First-principles data

At the r2SCAN meta-GGA level, Ba3Au4 (space group Immm) shows a Ba 5p PDOS per atom integrated over occupied states of 6.0, a centre of gravity of the occupied Ba 5p states with respect to the Fermi energy of -14.20 eV, an Au 5d PDOS per atom integrated over occupied states of 9.8 and a centre of gravity of the occupied Au 5d states with respect to the Fermi energy of -4.50 eV.

At the r2SCAN meta-GGA level, orthorhombic Bi1 O6 Pb2 V1 (space group Pnma) shows an E above hull of 20 meV per atom, an atomisation energy per atom of 4.75 eV/atom, a density of 7.37 g/cm3 and a formation energy per atom including spin-orbit coupling of -1.680 eV/atom.

At the r2SCAN meta-GGA level, tetragonal Fe1 Ga2 Rh5 (space group I4/mmm) shows a cell volume per atom of 13.6 Å3/atom.

At the r2SCAN meta-GGA level, Zr5TiRh6 (space group C2/m) shows a spectral position of the reflectivity minimum of 420 nm and a dip reflectance of 45 %.

According to r2SCAN meta-GGA, hexagonal In1 La1 Ni1 (space group P-62m) has a σ_abs/V for a small spherical nanoparticle in water at λ = 400–700 nm of 16 μm²/μm³ and a σ_abs/V for a small spherical nanoparticle in water at λ = 700–1350 nm of 5.1 μm²/μm³.

According to r2SCAN meta-GGA, orthorhombic Mg1 Ni1 Zn4 (space group Pmma) has a nearest-neighbour bond length d(Ni–Zn) of 2.45 Å and a nearest-neighbour bond length d(Mg–Ni) of 2.67 Å.

According to r²SCAN+U, double perovskite Sr2FeSbO6 (space group P2_1/c) has an effective mass of electrons of 2.50 mₑ.

At the r²SCAN+rVV10 level, monoclinic Ba6 Ge2 N1 O1 (space group P2_1/c) shows an electric field gradient (EFG) Vzz at germanium nuclei of 2.65 ×10²¹ V/m², an asymmetry parameter η of the Ge EFG tensor of 0.72, an absolute value of eQV_zz/h at the germanium nucleus of 12.6 MHz, a highest Ge NQR frequency of 2.01 MHz, an electric field gradient (EFG) Vzz at oxygen nuclei of -0.25 ×10²¹ V/m² and an asymmetry parameter η of the O EFG tensor of 0.37.

At the r2SCAN meta-GGA level, orthorhombic As2 Au1 Sr1 (space group Cmcm) shows a Re εr at 633 nm wavelength of 0.51 and an ε″(633 nm) of 7.3.

At the r²SCAN+rVV10 level, TlPrP2S7 (space group P21/c) (remark: 4f levels left out) shows a ∂Eg/∂p of -49.2 meV/GPa, a computed band gap volume deformation potential of 1.41 eV, a computed change in the smallest direct energy gap per unit volumetric strain of 1.37 eV and a bulk modulus −V(∂P/∂V) of 28.7 GPa.

At the r2SCAN meta-GGA level, monoclinic Al4 S7 Sn1 (space group Pc) shows an electric field gradient (EFG) Vzz at tin nuclei of -14.4 ×10²¹ V/m² and an asymmetry parameter η of the Sn EFG tensor of 0.55.

At the r2SCAN meta-GGA level, orthorhombic B2 Pd1 Rh4 (space group Ima2) shows a nearest-neighbour bond length d(Rh–B) of 2.06 Å and a nearest-neighbour bond length d(Pd–B) of 2.21 Å.